Computed values

sigma-Ni2P2O7
functional: r2SCAN
remark: not the ground state
⟨d⟩ from the Ni site to its 4 NNs: 2.048 Å